DFT results

amorphous SiO2 with 4.1 Si-CH3 per nm², F atom (in F2N; bonded to N; one of 2 alike) of reacted NF3 (split into CH3F2N (with CH3 from the slab, with no bond to the surface) and F (on Si)), coverage 0.69 per nm² / HSE06 ΔSCF on r2SCAN+rVV10 geometries (remark: not checked against measurements; one small patch, and a learned potential made the glass; other products may be lower) / core-level F 1s binding-energy shift (relative to F bonded to N in gaseous NF3) -2.36 eV